Computed values

At the ωB97X-D3(BJ) level, the homogeneous gas reaction Ta(CH3)3Cl2 + SiH3 → Ta(CH3)3Cl + SiH3Cl (abstraction route) shows a d(Ta-Cl) for the reacting bond of reactant 1 of 2.33 angstrom, a Ta-Cl Mayer BO (reacting bond, reactant 1) of 1.11 and a Hirshfeld charge of Ta in the first reactant of 0.68 e.